Experiment gives SrSnO3 (Pnma) an optical gap of 3.88 eV (298 K, direct allowed, undoped sample, UV-visible absorption). We ran HSE06@PBE on cubic perovskite strontium tin oxide and found that its theoretical band gap is 3.20 eV. We ran vdW-DF2 on HgPbSe2 [P4/mmm, no. 123] and found that its elastic constant C13 is 20.32 GPa, its elastic constant C33 is 75.36 GPa, its elastic constant C44 is 11.55 GPa, its Poisson's ratio (Hill average) is 0.309, its longitudinal speed of sound in a polycrystal is 2.830 km/s and its transverse speed of sound in a polycrystal is 1.487 km/s. When rock-salt vanadium monohydride is calculated with PBEsol, the density of states within about 0.2 eV of the Fermi level is 0.784 states/eV per atom and the mean Fermi velocity is 3.080 10⁵ m/s. We ran HSE06@PBE on an ultrathin sheet of ordered W0.5Mo0.5Te2 and found that its theoretical band gap is 1.54 eV. When In2AlP2As [P3m1] is calculated with SevenNet-0 (machine-learned potential), the formation energy is -0.32 eV per atom. When Ag2CoAl [P3m1, no. 156] (external pressure of 2.5 GPa) is calculated with PBEsol, the magnetic moment is 0.24 μB per atom. When Ge2SbInTe5 [P3m1, no. 156] (ordered P3m1 structure with 20% unlike-atom pairs) is calculated with rVV10, the volume is 31.1 Å³ per atom. We ran PBEsol on NiCuAl2 [P4/mmm, no. 123] ((100) plane strained biaxially by -0.5%) and found that its lowest optical phonon at the zone centre (negative if imaginary) is 153.1 cm⁻¹. In the lab, unstrained MgTe (β, wurtzite, P63mc) shows a static permittivity of 6.1. We ran PBEsol on wurtzite magnesium telluride ((11-20) plane strained biaxially by -2%) and found that its static dielectric constant is 7.9. When InAs (F-43m) is measured, the formation enthalpy is -58.6 kJ/mol (298 K). We ran PBEsol on wurtzite InAs [P63mc] and found that its formation energy is -0.19 eV per atom. We ran PBE on Ta5WN6 [P-31m, no. 162] and found that its theoretical band gap is 0.00 eV. When FeNiB2 [Imma] (+1.5% biaxial strain in the (001) plane) is calculated with SevenNet-l3i5 (machine-learned potential), the volume is 8.3 Å³ per atom.